Calculations on a neutral As monovacancy (4-fold site) in KMg$_2$Cd$_2$As$_3$ (R-3m, No. 166) (32-atom host supercell) with HSEsol (remark: doubtful) yield a net spin magnetization integrated over the cell of 0.500 μB and a largest local spin magnetic moment μ$_{spin}$ of 0.043 μB.
With vdW-DF-cx, we obtain for P substituting for O in a sheet of HPbOI (25% P) (remark: doubtful) a net spin magnetization integrated over the cell of 0.163 μB and a largest local spin magnetic moment μ$_{spin}$ of 0.037 μB.
With r2SCAN, we obtain for S substituting for Cl (site 2 of 2) in Rb2NiCl5 (I4mm) (1 in 20) a net spin magnetization integrated over the cell of 5 μB and a largest local spin magnetic moment μ$_{spin}$ of 0.862 μB.
With rVV10, we obtain for a neutral Bi monovacancy (site 2 of 4) in Bi$_4$Sb$_2$SeTe$_8$ (P3m1, No. 156) (45-atom host supercell) (remark: doubtful: the moment doesn't fit the electron count, so bands are partly filled on this k-mesh) a net spin magnetization integrated over the cell of 1.213 μB and a largest local spin magnetic moment μ$_{spin}$ of 0.123 μB.
With LDA, we obtain for Br substituting for Cl (2-fold site) in H8CdCuO4Cl4 (P-1) (1 in 12) (remark: doubtful: the run may have ended in a false, metastable or unconverged electronic or spin state) a net spin magnetization integrated over the cell of 0.980 μB.
With PBEsol+SOC, we obtain for a Fe dopant on a Cu site in CuCNS (P6$_3$mc, No. 186) (sublattice concentration 1/8) a net spin magnetization integrated over the cell of 2.999 μB, a largest local spin magnetic moment μ$_{spin}$ of 2.477 μB and a maximum absolute m$_{orb}$ over all atomic sites of 0.094 μB.
Calculations on an In dopant on a Nb site in monoclinic aluminium niobate (C2/m, No. 12) (sublattice concentration 1/6) with PBEsol yield a net spin magnetization integrated over the cell of 2 μB and a largest local spin magnetic moment μ$_{spin}$ of 0.768 μB.
With LAK, we obtain for a C dopant on a N site (site 3 of 4) in In$_6$N$_4$PAs (P3m1, No. 156) (sublattice concentration 1/12) (remark: doubtful) a net spin magnetization integrated over the cell of 0.125 μB and a largest local spin magnetic moment μ$_{spin}$ of 0.054 μB.
With r2SCANh, we obtain for a Pd dopant on a Hg site in stannite Cu$_2$HgGeS$_4$ (I-42m, No. 121) (sublattice concentration 1/4) (remark: doubtful) a net spin magnetization integrated over the cell of 2 μB and a largest local spin magnetic moment μ$_{spin}$ of 0.764 μB.
Calculations on a Pb dopant on an Al site (site 2 of 2) in ordered Ga$_{0.75}$Al$_{0.25}$As (R3m, No. 160) (sublattice concentration 1/6) with LDA (remark: doubtful) yield a net spin magnetization integrated over the cell of 0.350 μB and a largest local spin magnetic moment μ$_{spin}$ of 0.071 μB.
Calculations on a Cd dopant on a Cr site in Na$_3$CrH$_6$ (R-3, No. 148) (sublattice concentration 1/7) with r2SCAN yield a net spin magnetization integrated over the cell of 17 μB and a largest local spin magnetic moment μ$_{spin}$ of 2.293 μB.
With PBEsol, we obtain for neutral antisite Tl on the Si sublattice in Tl$_2$MnSiSe$_4$ (I-42m, No. 121) (32-atom host supercell) (remark: not the ground state) a net spin magnetization integrated over the cell of 19 μB and a largest local spin magnetic moment μ$_{spin}$ of 4.102 μB.
With r2SCAN, we obtain for a P dopant on an O site (site 3 of 3) in InMoO$_4$F (C2/m, No. 12) (sublattice concentration 1/16) a net spin magnetization integrated over the cell of 1 μB and a largest local spin magnetic moment μ$_{spin}$ of 0.452 μB.
With LDA, we obtain for a Pt dopant on an Al site in aluminum antimonide (AlSb) (sublattice concentration 1/27) (remark: doubtful) a net spin magnetization integrated over the cell of 0.000 μB and a largest local spin magnetic moment μ$_{spin}$ of 0.000 μB.
Calculations on a neutral W monovacancy (site 5 of 5) in W$_5$CrN$_6$ (P3m1, No. 156) (48-atom host supercell) with r2SCAN (remark: doubtful) yield a net spin magnetization integrated over the cell of 7.484 μB.
Calculations on neutral antisite P on the Li sublattice in lithium cobalt phosphate (LiCoPO$_4$) (C2/c, No. 15) (42-atom host supercell) with r2SCAN yield a net spin magnetization integrated over the cell of 18 μB and a largest local spin magnetic moment μ$_{spin}$ of 2.663 μB.